Within HSE06@PBE, a 2D slab of lead dibromide [Cmce, #64] (layer count 4) is found to have an electron affinity of 4.1 eV.
Within HSE06@PBE, the (0001) surface of corundum-type indium sesquioxide [R3̄c, #167] (4.8 Å thick film) is found to have an electron affinity of 4.1 eV. Experiment gives In2O3 (Ia-3) an electron affinity of 4.45 eV.
Within r2SCAN+D3(BJ)-ATM, the (001) surface of SnSiO₄ [P4̄2₁m, #113] (11.9 Å thick film) is found to have an electron affinity of 4.9 eV.
Within HSE06, a sheet of In2TeS (remark: doubtful) is found to have an electron affinity of 3.9 eV.
The (112̄0) surface of lithium zinc antimonide [P6₃mc, #186] (4.3 Å thick film) was studied in HSE06@PBE, where its electron affinity equals 3.1 eV.
Within HSE06@PBE, the (100) surface of Pb3S2Se [Imm2] (8.6 Å film) is found to have an electron affinity of 3.4 eV.
The (001) surface of rock-salt lead monotelluride [Fm3̄m, #225] (16.1 Å thick film) was studied in PBEsol, where its electron affinity equals 3.8 eV. As measured, PbTe (cubic, Fm-3m) has an electron affinity of 4.6 eV (298 K).
The (112̄0) surface of TlYS₂ [R3̄m, #166] (4.0 Å thick film) was studied in HSE06@PBE, where its electron affinity equals 2.7 eV.
A 2D slab of antimony(III) selenide [Pnma, #62] (layer count 3) was studied in PBE+D3(BJ), where its electron affinity equals 4.2 eV. Measurements on Sb2Se3 (Pnma) find an electron affinity of 4.15 eV.
Within HSEsol, the (112̄0) surface of Al₃InAsSb₃ [R3m, #160] (4.3 Å thick film) is found to have an electron affinity of 3.3 eV.
A (110) film of GaP (about 8 Å thick, with As for the outermost P) was studied in HSE06, where its electron affinity equals 3.8 eV.
Within LDA, the (112̄0) surface of Y₂ScInN₄ [R3m, #160] (8.4 Å thick film) is found to have an electron affinity of 2.7 eV.